Simulation summary

According to hybrid DFT (HSE06), the (010) surface of Sr2HfPbO6 [P21/c] (8.8 Å film) has a calculated electronic band gap of 3.11 eV.

At the vdW-DF2 level, KIn2F7 [#65] shows a calculated electronic band gap of 3.84 eV.

According to DFT (LDA), a two-dimensional structure of Ni3GaTe2 [#194] (2-layer slab) has a calculated electronic band gap of 0.00 eV.

According to DFT-PBEsol, a MnCo2Ga3(1 1 0) slab [#123] (7.8 Å thick) has a calculated electronic band gap of 0.00 eV.